At the r2SCAN meta-GGA level, interstitial Hf in monoclinic HfO2 (P21/c) (charge +4) (remark: such values missed their lab check, which had only other elements; the frozen core may make Hf's shifts 10 to 20% too large) shows an initial-state Hf 4f core-level shift ΔE$_{B}$ with respect to the perfect crystal for the atom at 3.3 Å from the defect centre of 0.94 eV.

According to r2SCAN meta-GGA, a pair made of fluorine substituting for oxygen and a vacant zirconium site in ZrHfO$_{4}$ (Pc, monoclinic) (polar orthorhombic phase, Hf and Zr in alternate (001) planes, charge -3, on the O site with 2 Zr at 2.04 to 2.16 Å and 1 Hf at 2.13 Å) (remark: such values missed their lab check, which had only other elements; the frozen core may make Hf's shifts 10 to 20% too large) has an initial-state Hf 4f core-level shift ΔE$_{B}$ with respect to the perfect crystal for the atom at 2.8 Å from the defect centre of -0.18 eV and an initial-state Hf 4f core-level shift ΔE$_{B}$ with respect to the perfect crystal for the atom at 4.1 Å from the defect centre of -0.73 eV.